SiSn [Pmna] | DFT-PBEsol | atomic volume 26.2 Å³ per atom
2H-CuGaO₂ [P6₃/mmc, no. 194] | DFT-r2SCAN | E_form -1.51 eV atom⁻¹
TiMoGe4 [F222] | DFT-HSE06 | atomic volume 15.3 Å³ per atom
rhombohedral HfSH₂ [R3m, no. 160] | PET-OMAD-S (machine-learned potential) (remark: without LO-TO splitting) | highest phonon wavenumber at q = 0 (without LO–TO splitting) 1429 cm^-1